Simulation summary

At the RPBE level, diffusion of Mn along the Cu(111)–TaN(0001) coincidence boundary, with Ta-terminated WC-type TaN (matched at 4:3 surface cells, rotated by 30°, TaN strained by -0.6% and -0.6%) (remark: the same calculation in r2SCAN missed its lab check; an idealized interface) shows an energy of the substitutional Mn above the most stable state of Mn there of 0.00 eV and an energy of the pair of substitutional Mn and a vacancy on Cu sites above the most stable state of Mn there of 0.48 eV.